Simulation summary

- wurtzite aluminum nitride, complex formed by a Be substitutional on Al and a Ti substitutional on Al, charge +1, spin 1/2, about Cs symmetry, nucleus: Al with 4 N at 1.87 to 1.90 Å, 1.89 Å from the atom with the most spin, mean of 2 alike: DD-PBE0 on HSE06 geometries (remark: the isotropic part lacks core polarization) a_iso(²⁷Al) -27.2 MHz, ²⁷Al dipolar hyperfine coupling b (A_∥ = a_iso + 2b) 1.06 MHz